At the r2SCAN meta-GGA level, ordered Cs₀.₅Rb₁.₅PtH₂ [Amm2] shows an electron effective mass m* of 0.40 m_0.
At the AM05 level, Na₂HOBr [P2₁/m] shows an electron effective mass m* of 0.36 m_0.
At the TASK level, lithium hexafluoroniobate (LiNbF₆) [C2/m] (remark: doubtful) shows an electron effective mass m* of 8.88 m_0.
At the DFT (PBEsol) level, MgAgI₃ [R3̄] shows an electron effective mass m* of 0.23 m_0.
At the r2SCAN meta-GGA level, ScNbS4 [P2/c] shows an electron effective mass m* of 0.38 m_0.
According to r2SCAN meta-GGA, antimony orthophosphate (SbPO₄) [Cmcm] has an electron effective mass m* of 0.95 m_0.
At the v2-sregTM level, CsK₂AgO₂ [I4/mmm] shows an electron effective mass m* of 0.83 m_0.
At the LMBJ level, TlInF₂ [Imma] shows an electron effective mass m* of 0.38 m_0.
According to HISS, ordered CdS₀.₄Se₀.₄Te₀.₂ [R3m] has an electron effective mass m* of 0.15 m_0.
At the r2SCAN meta-GGA level, Ba5Bi2OS [P4/mmm] shows an electron effective mass m* of 0.26 m_0.
At the DFT (PBEsol) level, ordered Mg₀.₄Cd₀.₆S₀.₈Te₀.₂ [R3m] shows an electron effective mass m* of 0.15 m_0.
At the DFT (PBEsol) level, BaSiP₂O₈ [C2/m] shows an electron effective mass m* of 0.50 m_0.